{"compound": "Hg3SSe2", "space_group": "I-4m2", "method": "GGA-PBEsol", "elastic constant C44 [GPa]": 21.97, "VRH Poisson's ratio": 0.376, "longitudinal wave speed cL in a polycrystal [km/s]": 3.055, "transverse acoustic velocity vT in polycrystalline form [km/s]": 1.361, "elastic Debye temperature θD [K]": 150.8}
{"compound": "In2PSb", "space_group": "P-4m2", "method": "PBE+D3", "remark": "doubtful", "elastic constant C44 [GPa]": 30.85, "VRH Poisson's ratio": 0.300, "HV (empirical estimate) [GPa]": 3.506, "longitudinal wave speed cL in a polycrystal [km/s]": 3.934, "transverse acoustic velocity vT in polycrystalline form [km/s]": 2.103, "elastic Debye temperature θD [K]": 224.5}
{"compound": "rhombohedral Li₂NbOsS₆", "space_group": "R3̄, rhombohedral", "method": "MACE-MPA-0 (machine-learned potential)", "elastic constant C44 [GPa]": 25.92}
{"compound": "tetragonal TiAlC₂", "space_group": "P4/mmm, tetragonal", "method": "PET-OMAD-S (machine-learned potential)", "elastic constant C44 [GPa]": 45.47, "VRH Poisson's ratio": 0.353, "longitudinal wave speed cL in a polycrystal [km/s]": 9.362, "transverse acoustic velocity vT in polycrystalline form [km/s]": 4.462, "elastic Debye temperature θD [K]": 697.5}
{"compound": "Au", "lab value": "C44 = 42.3 GPa (single crystal, 298 K), Poisson's ratio = 0.42 (fcc), longitudinal speed of sound = 3240 m/s (293 K, hard-drawn), transverse speed of sound = 1200 m/s (293 K, hard drawn), Debye temperature = 164 K (calorimetric, from T-cubed law below 20 K)", "method": "RPBE", "elastic constant C44 [GPa]": 23.32, "VRH Poisson's ratio": 0.434, "longitudinal wave speed cL in a polycrystal [km/s]": 2.854, "transverse acoustic velocity vT in polycrystalline form [km/s]": 0.972, "elastic Debye temperature θD [K]": 124.4}
{"compound": "tetragonal Fe₂CoPd₂", "space_group": "I4mm, tetragonal", "method": "EAM (force field)", "elastic constant C44 [GPa]": 100.9}
{"compound": "rhombohedral Na₂HfMoO₆", "space_group": "R3, rhombohedral", "method": "PET-OMAD-S (machine-learned potential)", "elastic constant C44 [GPa]": 50.55, "VRH Poisson's ratio": 0.286, "longitudinal wave speed cL in a polycrystal [km/s]": 5.966, "transverse acoustic velocity vT in polycrystalline form [km/s]": 3.265, "elastic Debye temperature θD [K]": 474.2}
{"compound": "cubic LiPd₂Sn", "space_group": "Fm3̄m, cubic", "method": "r²SCAN", "elastic constant C44 [GPa]": 59.18, "VRH Poisson's ratio": 0.399}